Simulation summary

When aluminum incorporated on the boron sublattice ($\mathrm{Al_{B}}$) in zincblende boron monophosphide is calculated with DD-RSH-CAM, the distance from the Al atom to its nearest neighbour, P (charge 0) is 2.18 Å and the displacement of the Al atom from the lattice site (charge 0) is 0.01 Å.
We ran DD-RSH-CAM on Al on In's site in zinc-blende InP (space group F-43m) and found that its distance from the Al atom to its nearest neighbour, P (charge 0) is 2.40 Å and its displacement of the Al atom from the lattice site (charge 0) is 0.03 Å.
We ran DFT-r2SCAN on interstitial Al in zinc-blende GaP (space group F-43m) and found that its distance from the Al atom to its nearest neighbour, P (charge +3) is 2.34 Å and its distance from the Al atom to its nearest neighbour, P (charge -1) is 2.31 Å.